Crystal	Space group	Method	θD from elastic constants [K]	expt.
AlP	Cmc21	r²SCAN	562.0	AlP (F-43m): Debye temperature 687 K (300 K)
Ba2ZnO2Br2	C2/m	PBEsol	212.3	-
Cu4In3YO8	R-3m, rhombohedral	PET-OMAD-S (machine-learned potential)	327.2	-
Y2SiTe	P4/mmm, tetragonal	HSEsol	307.9	-
SnZrVWS8	P-1, triclinic	PBEsol	288.8	-
HgSbO2I	P21/m, monoclinic	r²SCAN	155.4	-
Zn2BeCdS4	P3m1, trigonal	PBEsol	338.1	-
ZrTaNb	I4mm	HSE06	263.4	-